[r2SCAN meta-GGA] N at the fcc Rh Σ7 (321)[1̄11] symmetric tilt GB, most stable solute configuration, Γ = 1/0.81 atoms/nm²: shortest N-Rh distance from the solute = 1.93 Å, Bader charge of the N solute = -0.85 e, Voronoi volume of the N solute = 9.6 Å³
[r2SCAN meta-GGA] N at the coincidence-lattice interface between Rh(111) and Si-terminated 3C-SiC(111), most favorable segregation site, 1 solute per 0.75 nm², supercell with 4:3 surface cells, rotation angle 30°, in-plane strains in SiC of 0.7% and 0.7% (remark: an idealized interface, with no sites tried inside the SiC): shortest N-Rh distance from the solute = 1.88 Å, Bader charge of the N solute = -0.80 e, Voronoi volume of the N solute = 9.8 Å³